ωB97M-V//r2SCAN+rVV10 predicts that the reaction O-VO(OiPr)2* + H2O + H2O → O-VO(OH)(OiPr)* + iPrOH + H2O (co-reactant's ligand exchange; following O-H* + VO(OiPr)3 → O-VO(OiPr)2* + iPrOH; the grafted V is bonded to one O of the surface) on α-cristobalite SiO2(101) with 4.9 single silanols per nm² (1.63 nm² cell) (remark: not checked against measurements) has an energy of co-adsorbing both molecules ahead of reaction (negative when bound) of -1.26 eV, an E(separated products) − E(separated reactants) of 0.41 eV, an energy of reaction from isolated reactants to isolated products, at the best site identified of 0.33 eV, an E(adsorbed products) − E(separated reactants), before desorption of -0.78 eV and a total desorption energy for the two gaseous byproducts of 1.18 eV.